Computed values

With BEEF-vdW, we obtain for In6AlSb7 (R3m, rhombohedral) ([1-100] axis strained uniaxially by +0.75%) an E_strain of 0.306 meV atom⁻¹ and an axial stress under uniaxial loading (tensile positive) of 0.371 GPa.